DFT results

| Compound | Case | Functional | Remark | Equilibrium charge state at EF = E_VBM of Ge [e] | Stable charge state at the Ge CBM [e] |
|---|---|---|---|---|---|
| near-interface H interstitial in SiO₂/Ge(001) | 1.0 Å into the amorphous SiO2 from interface 2, bonded to 1 O at charge +1, bonded to 1 O at charge -1 | TASK | one site in one model; shallow levels aren't counted; includes a wider rearrangement of the stack; the H stays a proton, with its electrons on the stack's own atoms | 1 | -1 |